Computed values

We ran LAK on r2SCAN geometries on a Ga atom (bonded to 6 O; to 5 O without the defect; 3.97 Å from the defect) at an O vacancy (charge +2; the missing O was bonded to 1 In and 2 Ga; nearest metals Ga at 2.4 Å, In at 2.5 Å, Ga at 2.9 Å, Ga at 2.9 Å and Ga at 3.3 Å) in amorphous oxide with a metal composition of In:Ga:Zn = 1:4:1 (remark: such values missed their lab check; a learned potential made the glass; the sign means little, as η is near 1) and found that its ⁷¹Ga quadrupolar coupling constant C_Q is 11.3 MHz.
When a Ga atom (bonded to 4 O; 3.06 Å from the defect) at interstitial H (charge -1; as H on metal; nearest metals In at 1.9 Å, In at 2.1 Å, Ga at 3.1 Å, Zn at 3.3 Å and Zn at 3.5 Å) in low-density non-crystalline InGaZnO4 (mass density 5.24 g/cm³) is calculated with HSE06 on r2SCAN geometries (remark: such values missed their lab check; a learned potential made the glass; usually not the lowest form at this charge; the sign means little, as η is near 1), the ⁷¹Ga quadrupolar coupling constant C_Q is -12.1 MHz.
When a Ga atom (bonded to 5 O at 1.82 to 2.32 Å) in amorphous gallium-zinc oxide (1:1 Ga:Zn) (quenched, defect-free, sample ID 1) is calculated with HSE06 on r2SCAN geometries (remark: such values missed their lab check; a learned potential made the glass), the ⁷¹Ga quadrupolar coupling constant C_Q is -27.0 MHz.
We ran r2SCAN on a Ga atom (bonded to 4 O; 3.98 Å from the defect) at an O vacancy (charge 0; the missing O was bonded to 3 Ga; nearest metals Ga at 1.5 Å, Ga at 1.7 Å, Ga at 2.2 Å, Ga at 3.3 Å and Ga at 3.5 Å) in non-crystalline Ga2O3 (remark: such values missed their lab check; a learned potential made the glass) and found that its ⁷¹Ga quadrupolar coupling constant C_Q is 23.1 MHz and its η (EFG) is 0.55.
When a Ga atom (neighbours O at 1.87, 1.89, 1.92 and 2.00 Å; H at 1.68 Å; nearest metal Ga at 2.94 Å; 1.68 Å from the defect) at an O vacancy holding two H (charge +2; as one H on metal and a hydroxyl; the missing O was bonded to 1 In and 2 Ga; nearest metals Ga at 2.0 Å, In at 2.0 Å, Ga at 2.5 Å, Zn at 3.5 Å and Ga at 3.5 Å) in amorphous In-Ga-Zn oxide (In:Ga:Zn = 2:3:1) is calculated with HSE06 on r2SCAN geometries (remark: such values missed their lab check; a learned potential made the glass), the ⁷¹Ga quadrupolar coupling constant C_Q is 16.3 MHz and the η (EFG) is 0.50.
We ran LAK on r2SCAN geometries on a Ga atom (bonded to 4 O at 1.84 to 1.88 Å) in amorphous oxide with a metal composition of In:Ga:Zn = 3:1:2 (quenched, defect-free, sample ID 6) (remark: such values missed their lab check; a learned potential made the glass) and found that its ⁷¹Ga quadrupolar coupling constant C_Q is 20.2 MHz.
When a Ga atom (bonded to 4 O; 2.77 Å from the defect) at an O vacancy (charge +2; the missing O was bonded to 2 In and 1 Ga; nearest metals In at 2.4 Å, Ga at 2.6 Å, Ga at 2.8 Å, In at 3.0 Å and Ga at 3.2 Å) in amorphous In-Ga-Zn oxide (In:Ga:Zn = 1:2:1) is calculated with HSE06 on r2SCAN geometries (remark: such values missed their lab check; a learned potential made the glass), the ⁷¹Ga quadrupolar coupling constant C_Q is 20.2 MHz.
We ran HSE06 on r2SCAN geometries on a Ga atom (bonded to 4 O; 3.72 Å from the defect) at an O vacancy (charge 0; the missing O was bonded to 1 In and 2 Ga; nearest metals Ga at 1.6 Å, In at 2.2 Å, Ga at 3.1 Å, Ga at 3.7 Å and In at 3.8 Å) in amorphous indium-gallium oxide (1:1 In:Ga) (remark: such values missed their lab check; a learned potential made the glass) and found that its ⁷¹Ga quadrupolar coupling constant C_Q is -23.3 MHz.
We ran r2SCAN on a Ga atom (bonded to 4 O at 1.80 to 1.88 Å) in amorphous oxide with a metal composition of In:Ga:Zn = 2:2:1 (quenched, defect-free, sample ID 7) (remark: such values missed their lab check; a learned potential made the glass) and found that its ⁷¹Ga quadrupolar coupling constant C_Q is -17.8 MHz and its η (EFG) is 0.60.
When a Ga atom (with a share of the trapped electrons; neighbours O at 1.91, 2.02 and 2.04 Å; nearest metal Zn at 2.63 Å; 1.41 Å from the defect) at an O vacancy holding one H (charge -1; as H on metal; the missing O was bonded to 2 Ga and 1 Zn; nearest metals Ga at 1.4 Å, Zn at 1.5 Å, Ga at 2.1 Å, Zn at 3.1 Å and Ga at 3.3 Å) in amorphous gallium-zinc oxide (2:1 Ga:Zn) is calculated with r2SCAN (remark: such values missed their lab check; a learned potential made the glass; metals trap two of the electrons, and in HSE06 such forms are almost never as stable as charge +1), the ⁷¹Ga quadrupolar coupling constant C_Q is -32.2 MHz and the η (EFG) is 0.46.
When a Ga atom (bonded to 5 O at 1.85 to 2.13 Å) in amorphous gallium-zinc oxide (5:1 Ga:Zn) (quenched, defect-free, sample ID 1) is calculated with HSE06 on r2SCAN geometries (remark: such values missed their lab check; a learned potential made the glass), the ⁷¹Ga quadrupolar coupling constant C_Q is 13.3 MHz.
We ran r2SCAN on a Ga atom (bonded to 4 O at 1.82 to 1.85 Å) in amorphous In-Ga oxide (In:Ga = 3:1) (defect-free, quenched sample 4) (remark: such values missed their lab check; a learned potential made the glass) and found that its ⁷¹Ga quadrupolar coupling constant C_Q is 8.6 MHz and its η (EFG) is 0.89.
We ran HSE06 on r2SCAN geometries on a Ga atom (bonded to 4 O; 1.92 Å from the defect) at an O vacancy (charge +2; the missing O was bonded to 2 In and 1 Ga; nearest metals Ga at 1.9 Å, In at 2.2 Å, In at 2.2 Å, In at 3.4 Å and In at 3.8 Å) in amorphous oxide with a metal composition of In:Ga:Zn = 3:1:1 (remark: such values missed their lab check; a learned potential made the glass; includes a lasting rearrangement of the glass; the sign means little, as η is near 1) and found that its ⁷¹Ga quadrupolar coupling constant C_Q is 17.5 MHz.
When a Ga atom (bonded to 4 O at 1.82 to 1.88 Å) in amorphous In-Ga-Zn oxide (In:Ga:Zn = 2:1:3) (defect-free, quenched sample 1) is calculated with HSE06 on r2SCAN geometries (remark: such values missed their lab check; a learned potential made the glass), the ⁷¹Ga quadrupolar coupling constant C_Q is 15.9 MHz.
When a Ga atom (bonded to 4 O at 1.83 to 1.84 Å) in amorphous oxide with a metal composition of In:Ga:Zn = 1:3:2 (quenched, defect-free, sample ID 2) is calculated with r2SCAN (remark: such values missed their lab check; a learned potential made the glass), the ⁷¹Ga quadrupolar coupling constant C_Q is 12.6 MHz and the η (EFG) is 0.64.
We ran r2SCAN on a Ga atom (bonded to 4 O; 3.43 Å from the defect) at an O vacancy holding one H (charge +1; as H on metal; the missing O was bonded to 1 In and 3 Zn; nearest metals Zn at 1.9 Å, Zn at 1.9 Å, Zn at 1.9 Å, In at 2.4 Å and Zn at 3.4 Å) in amorphous oxide with a metal composition of In:Ga:Zn = 1:1:4 (remark: such values missed their lab check; a learned potential made the glass) and found that its ⁷¹Ga quadrupolar coupling constant C_Q is -10.5 MHz and its η (EFG) is 0.85.